Simulation summary

At the r2SCAN+U level, KMn(CO3)2 in P-1 shows a ΔHf of -1.82 eV atom⁻¹.

At the r²SCAN level, O4PbZr in P2/c, No. 13 shows a ΔHf of -2.32 eV atom⁻¹.

At the r²SCAN level, TiV4W in F-43m shows a ΔHf of -0.02 eV atom⁻¹.

According to r²SCAN, As3Ca2Pd6 in P-62m, No. 189 has a ΔHf of -0.77 eV atom⁻¹.

According to r²SCAN, pyrochlore Hf2La2O7 in Fd-3m, No. 227 has a ΔHf of -3.87 eV atom⁻¹.

At the r²SCAN level, Ba2F2Se3Sn in Pnma, No. 62 shows a ΔHf of -2.40 eV atom⁻¹.

At the r²SCAN level, BiAlTeO6 in P-31c shows a ΔHf of -1.83 eV atom⁻¹.

At the r²SCAN level, BeCdS2 in Pna2_1, No. 33 shows a ΔHf of -0.99 eV atom⁻¹.